Calculated properties

Compound & Symmetry & Theory & Nearest neighbours (Mn–Cl) [Å] & Nearest neighbours (Ag–Cl) [Å] \\
\hline
trigonal AgMn₂Cl₆ (silver manganese chloride) & No. 162 & r2SCAN+U & 2.50 & 2.67 \\